Computed values

orthorhombic gold indium telluride (AuInTe₂) (Pccm, orthorhombic) | hybrid DFT (HSE06) | computed Eg (monolayer) 2.38 eV
trigonal bismuth selenide (Bi₂Se) (P3̄m1, trigonal) | r2SCAN+rVV10 | computed Eg (monolayer) 0.00 eV
Zn(NO3)2·2H2O (P21/c) | r2SCAN+rVV10 | computed Eg (monolayer) 3.90 eV | computed lowest single-layer direct bandgap 4.03 eV
monoclinic CaSb₂F₁₂ (C2, monoclinic) | hybrid DFT (HSE06) | computed Eg (monolayer) 7.48 eV